Calculated properties

Q: What does r²SCAN-D4/SMD//B3LYP-D4 give for the reaction H2O2 + Ti(OH)3(NHTiF3) → TiF3(OOH) + Ti(OH)3(NH2) in aqueous solution (un-ionized molecules at 1 M in pure water, without explicit solvation) (remark: checked against only a few measurements)?
A: The Gibbs energy of reaction at 25 °C is -94.0 kJ/mol.

Task: estimate the r2SCAN result for bcc Mo Σ5 (210)[001] symmetrical tilt grain boundary with Bi impurity (one solute per 0.89 nm² of GB, occupying the Mo site that is most compressed) (remark: this method missed its lab check).
Answer: segregation energy from a substitutional site in bulk Mo (negative if bound) -0.72 eV

Task: estimate the DD-PBE0 on HSE06 geometries result for the Zn_Ga-Fe_Ga complex in beta-Ga2O3 (C2/m) (charge -1, spin 5/2, on the Ga site with 4 O at a mean 1.84 Å and the Ga site with 6 O at a mean 2.00 Å, about C1 symmetry, nucleus: O with 3 Ga at 1.85 to 2.09 Å and 1 Fe at 2.15 Å, 2.15 Å from the atom with the most spin).
Answer: isotropic ¹⁷O hyperfine coupling a -9.28 MHz, axial ¹⁷O hyperfine coupling b (A∥ = a + 2b) -2.60 MHz, quadrupole coupling eQVzz/h of ¹⁷O -2.68 MHz and net spin on the atom (in its Voronoi cell) 0.065 electrons

Q: What does G0W0@ωB97X-D3(BJ)//ωB97X-D3(BJ) give for gaseous AlH2(NEt2) (name: (diethylamido)dihydridoaluminium) (remark: not checked against measurements)?
A: The binding energy of occupied level 14 (counted from the highest, with levels of like energy grouped) is 23.0 eV, the binding energy of occupied level 15 (counted from the highest, with levels of like energy grouped) is 24.3 eV and the binding energy of occupied level 16 (counted from the highest, with levels of like energy grouped) is 27.4 eV.